Calculated properties

According to harmonic transition-state theory on rev-vdW-DF2, Al(CH<sub>2</sub>CHCH<sub>2</sub>)Cl(ads) → Al(CH<sub>2</sub>CHCH<sub>2</sub>)(ads) + Cl(ads) on Al-terminated NiAl(100) (remark: this method missed its lab check on barriers) has a log10(k<sub>f</sub>/s⁻¹) at 200 °C of 9.6, a log10(k<sub>f</sub>/s⁻¹) at 300 °C of 10.1, a log10(k<sub>f</sub>/s⁻¹) at 400 °C of 10.5 and a log₁₀(k_−1/s⁻¹), reverse step, per site with θ = 1 for each reacting adsorbate, T = 300 °C of 8.5.
According to harmonic transition-state theory on optB88-vdW//rev-vdW-DF2, the reaction Rh(C2H4)(Cp)* → Rh(C2H4)* + (Cp)* on Rh(111) (remark: the same calculation in rev-vdW-DF2 missed its lab check on barriers; an adsorbate's ring lies on the surface, and has nearly left its metal; DFT didn't follow the whole path) has a log10(k<sub>f</sub>/s⁻¹) at 200 °C of 11.7, a log10(k<sub>f</sub>/s⁻¹) at 300 °C of 11.9 and a log10(k<sub>f</sub>/s⁻¹) at 400 °C of 12.1.
According to harmonic transition-state theory on RPBE//rev-vdW-DF2, the reaction Al(dmap)Cl2* → AlCl2* + dmap* on Al/Cu-terminated η2-CuAl(001) (axes b < c < a) (dmap: 1-dimethylamino-2-propoxide) (remark: the surface itself rearranges; DFT didn't follow the whole path) has a log10(k<sub>f</sub>/s⁻¹) at 200 °C of 3.8, a log10(k<sub>f</sub>/s⁻¹) at 300 °C of 5.5, a log10(k<sub>f</sub>/s⁻¹) at 400 °C of 6.6, a log₁₀(k_−1/s⁻¹), reverse step, per site with θ = 1 for each reacting adsorbate, T = 300 °C of 7.9 and a log10 of the probability of reaction per surface impingement from the gas at 300 °C of -10.0.
According to harmonic transition-state theory on r2SCAN+rVV10//rev-vdW-DF2, the reaction Ru(Me-amd)2(CO)2* → Ru(Me-amd)(CO)2* + Me-amd* on Ru(10-15) precovered with 17.7 Si per nm² (1.69 nm² cell, Me-amd: N,N'-dimethylacetamidinate) (remark: the same calculation in rev-vdW-DF2 missed its lab check on clean surfaces' barriers; the surface itself rearranges; the layer is metastable; DFT didn't follow the whole path) has a log10(k<sub>f</sub>/s⁻¹) at 200 °C of 9.9, a log10(k<sub>f</sub>/s⁻¹) at 300 °C of 10.3, a log10(k<sub>f</sub>/s⁻¹) at 400 °C of 10.5 and a log10 of the probability of reaction per surface impingement from the gas at 300 °C of 0.0.